optB88-vdW on rev-vdW-DF2 geometries gives an ordered monolayer of the carboxylic acid C7H6O2 (R-COOH → RCOO* + ½ H2, R = phenyl) on bare Ti(0001) substrate (molecular coverage 3.85 nm⁻², 2 per periodic cell) (remark: not checked against measurements; r2SCAN+rVV10's magnetism here may be an artefact; a carboxylate has bent over, and binds through its carbon too; without spin, though the layer may be magnetic) a SAM formation energy per molecule vs the unfunctionalized surface and gas-phase precursor (negative if exothermic) of -5.34 eV. rev-vdW-DF2 gives an ordered monolayer of the phosphonic acid C6H2F5O3P (R-PO(OH)2 → RPO3H* + ½ H2, R = pentafluorophenyl) on adsorbate-free TiN(100) (molecular coverage 3.2 nm⁻², 2 per periodic cell) (remark: not checked against measurements) a SAM formation energy per molecule vs the unfunctionalized surface and gas-phase precursor (negative if exothermic) of -3.44 eV, a ΔE_rxn per unit area (vs uncoated surface + gas, negative if exothermic) of -11.0 eV/nm² and a φ (uncoated substrate) of 3.19 eV. rev-vdW-DF2 predicts that an ordered monolayer of the silanetriol C4H12O3Si (O-H* + R-Si(OH)3 → O-Si(OH)2R* + H2O, R = butyl) on α-quartz SiO2(10-10) with 7.6 vicinal silanols per nm² (molecular coverage 3.82 nm⁻², 1 per periodic cell) (remark: not checked against measurements; the silanes aren't cross-linked) has a SAM formation energy per molecule vs the unfunctionalized surface and gas-phase precursor (negative if exothermic) of -0.85 eV and a ΔE_rxn per unit area (vs uncoated surface + gas, negative if exothermic) of -3.2 eV/nm². r²SCAN+rVV10 on rev-vdW-DF2 geometries predicts that an ordered monolayer of the amine C12H27N (R-NH2 → RNH2*, R = dodecyl) on bare rutile SnO2(110) (molecular coverage 4.66 nm⁻², 2 per periodic cell) (remark: not checked against measurements; sensitive to the slab's thickness; not every molecule is bonded to the surface) has a SAM formation energy per molecule vs the unfunctionalized surface and gas-phase precursor (negative if exothermic) of -2.35 eV. r²SCAN+rVV10 on rev-vdW-DF2 geometries predicts that an ordered monolayer of the carboxylic acid C13H10O2 (R-COOH → RCOO* + ½ H2, R = biphenyl-4-yl) on bare Pt(111) substrate (molecular coverage 5 nm⁻², 2 per periodic cell) (remark: not checked against measurements) has a SAM formation energy per molecule vs the unfunctionalized surface and gas-phase precursor (negative if exothermic) of -1.11 eV and a φ (uncoated substrate) of 5.84 eV. rev-vdW-DF2 gives an ordered monolayer of the phosphonic acid C18H39O3P (R-PO(OH)2 → RPO3H* + ½ H2, R = octadecyl) on bare WC(0001), ending in W (molecular coverage 3.9 nm⁻², 2 per periodic cell) (remark: not checked against measurements) a SAM formation energy per molecule vs the unfunctionalized surface and gas-phase precursor (negative if exothermic) of -4.12 eV, a ΔE_rxn per unit area (vs uncoated surface + gas, negative if exothermic) of -16.1 eV/nm² and a φ (uncoated substrate) of 5.18 eV. rev-vdW-DF2 gives an ordered monolayer of the alkyne C12H5F17 (R-C≡CH → RCC* + ½ H2, R = 1H,1H,2H,2H-perfluorodecyl) on bare Ni(111) substrate (molecular coverage 2.4 nm⁻², 1 per periodic cell) (remark: not checked against measurements) a SAM formation energy per molecule vs the unfunctionalized surface and gas-phase precursor (negative if exothermic) of -2.55 eV, a ΔE_rxn per unit area (vs uncoated surface + gas, negative if exothermic) of -6.1 eV/nm² and a φ (uncoated substrate) of 5.37 eV. optB88-vdW on rev-vdW-DF2 geometries gives an ordered monolayer of the amine C10H6F17N (R-NH2 → RNH2*, R = 1H,1H,2H,2H-perfluorodecyl) on alpha-phase Al2O3 with a clean exposed (1-102) plane (molecular coverage 2.05 nm⁻², 1 per periodic cell) (remark: not checked against measurements) a SAM formation energy per molecule vs the unfunctionalized surface and gas-phase precursor (negative if exothermic) of -3.03 eV. optB88-vdW on rev-vdW-DF2 geometries gives an ordered monolayer of the phosphonic acid C6H2F5O3P (R-PO(OH)2 → RPO3H* + H*, R = pentafluorophenyl, H* on a surface anion) on adsorbate-free GaN(10-10) (molecular coverage 2.43 nm⁻², 2 per periodic cell) (remark: not checked against measurements; protons moved, so the layer isn't quite the equation's product) a SAM formation energy per molecule vs the unfunctionalized surface and gas-phase precursor (negative if exothermic) of -5.75 eV. rev-vdW-DF2 gives an ordered monolayer of the phosphonic acid C11H23O3P (R-PO(OH)2 → RPO3H* + H*, R = undec-10-enyl, H* on a surface anion) on uncovered (10-10) surface of hexagonal wurtzite-type ZnO (molecular coverage 2.39 nm⁻², 2 per periodic cell) (remark: not checked against measurements; protons moved, so the layer isn't quite the equation's product) a SAM formation energy per molecule vs the unfunctionalized surface and gas-phase precursor (negative if exothermic) of -3.93 eV and a ΔE_rxn per unit area (vs uncoated surface + gas, negative if exothermic) of -9.4 eV/nm². BEEF-vdW on rev-vdW-DF2 geometries gives an ordered monolayer of the thiol C8H18S (R-SH → RS* + ½ H2, R = octyl) on adsorbate-free RuAl(110) (molecular coverage 3.19 nm⁻², 2 per periodic cell) (remark: not checked against measurements; r2SCAN+rVV10's magnetism here may be an artefact) a SAM formation energy per molecule vs the unfunctionalized surface and gas-phase precursor (negative if exothermic) of -2.25 eV and a φ (uncoated substrate) of 4.91 eV. BEEF-vdW on rev-vdW-DF2 geometries predicts that an ordered monolayer of the alkyne C12H5F17 (R-C≡CH → RCC* + ½ H2, R = 1H,1H,2H,2H-perfluorodecyl) on bare Ir(111) substrate (molecular coverage 2.62 nm⁻², 1 per periodic cell) (remark: not checked against measurements; a thicker slab probably binds a little more strongly) has a SAM formation energy per molecule vs the unfunctionalized surface and gas-phase precursor (negative if exothermic) of -2.16 eV.